α-Al<sub>2</sub>O<sub>3</sub> in R-3c, rhombohedral, substitutional Ge on the Al site adjacent to substitutional La on the Al site, ground-state structure at each charge state q by r²SCAN (remark: not checked against measurements) => relaxation volume for q = +2, E<sub>F</sub> at the VBM 20.1 Å3, charge-state +2 relaxation volume, Fermi level pinned to the conduction band edge 36.0 Å3
4H-SiC, substitutional Be on the Si site adjacent to substitutional P on the C site, ground-state structure at each charge state q by HSEsol (remark: not checked against measurements) => relaxation volume of the defect with charge 0 7.6 Å3, formation energy sensitivity to equibiaxial tensile strain in the (001) plane for the defect with charge 0, ∂E<sub>form</sub>/∂ε -162 meV/%, strain derivative of the defect formation energy for uniaxial stress along [100] (tensile strain positive), charge state 0, minimum over defect orientations -118 meV/%, maximum ∂E<sub>form</sub>/∂ε over orientations, uniaxial tension along [100] with lateral relaxation, charge state 0 -37 meV/%
titanium silicide TiSi<sub>2</sub> in Cmcm, orthorhombic, Cl at a vacancy trap on the Ti sublattice, Cl coordinated by 8 Si by r²SCAN (remark: rough, from a coarse k-mesh) => relaxation volume 13.6 Å3
w-AlN, substitutional Ca on the Al site adjacent to substitutional Ca on the Al site, ground-state structure at each charge state q by DD-r2SCAN (remark: not checked against measurements) => relaxation volume of the defect with charge 0 24.0 Å3, formation energy sensitivity to equibiaxial tensile strain in the (001) plane for the defect with charge 0, ∂E<sub>form</sub>/∂ε -611 meV/%, strain derivative of the defect formation energy for uniaxial stress along [100] (tensile strain positive), charge state 0, minimum over defect orientations -225 meV/%, maximum ∂E<sub>form</sub>/∂ε over orientations, uniaxial tension along [100] with lateral relaxation, charge state 0 -207 meV/%
wurtzite GaN in P6<sub>3</sub>mc, hexagonal, substitutional Mn on the Ga site adjacent to a N monovacancy, ground-state structure at each charge state q by DD-r2SCAN (remark: not checked against measurements) => relaxation volume of the defect with charge 0 -0.2 Å3, formation energy sensitivity to equibiaxial tensile strain in the (001) plane for the defect with charge 0, ∂E<sub>form</sub>/∂ε 7 meV/%, formation energy change per unit tensile strain under [100] uniaxial stress, defect charge 0 2 meV/%
hexagonal La2O3 in P-3m1, F on O's site next to Hf on La's site, in its lowest form at each charge by HSE (remark: not checked against measurements) => relaxation volume for q = -1, E<sub>F</sub> at the VBM 3.1 Å3, charge-state -1 relaxation volume, Fermi level pinned to the conduction band edge 2.3 Å3
alpha-quartz SiO<sub>2</sub> in P3<sub>2</sub>21, trigonal, substitutional C on the O site adjacent to the Na interstitial, ground-state structure at each charge state q by HSEsol (remark: not checked against measurements) => relaxation volume of the defect with charge 0 25.2 Å3
c-Si, substitutional Bi dopant adjacent to the Si self-interstitial, ground-state structure at each charge state q by r²SCAN => relaxation volume for q = +1, E<sub>F</sub> at the VBM 25.8 Å3, charge-state +1 relaxation volume, Fermi level pinned to the conduction band edge 23.0 Å3, min. slope of formation energy vs. (001) biaxial tensile strain across orientational variants of the defect, q = +1, E<sub>F</sub> = VBM -199 meV/%, largest (most positive) strain derivative of the formation energy among defect orientations, (001) biaxial tension, charge state +1, Fermi level at the valence band maximum -197 meV/%, minimum ∂E<sub>form</sub>/∂ε over orientations, uniaxial tension along [110] with lateral relaxation, charge state +1, Fermi level at E<sub>v</sub> -124 meV/%, strain coefficient of the formation energy (tension positive) for uniaxial loading along [110] with free lateral relaxation, most positive over orientations, charge +1, Fermi level at E<sub>V</sub> -62 meV/%